Simulation summary

1. perovskite CaTiO3 with 3 La for Ca and 3 Al for Ti in 8 formula units, one quasi-random cell, stress-free: DFT (LDA) (remark: not checked against measurements; the perovskite cell's tilts and polarity may come from its cation order) ΔE vs. 0.625 CaTiO3 (perovskite) + 0.375 LaAlO3 (perovskite) 65.3 meV per formula unit